Calculated properties

ordered Mg₀.₅Zn₀.₅O [R3m], neutral vacancy on the zinc sublattice (V_Zn), 28-atom supercell
functional: GGA-PBE
mean radial displacement of the defect's first coordination shell (positive outward): 0.244 Å
maximum host-atom displacement: 0.275 Å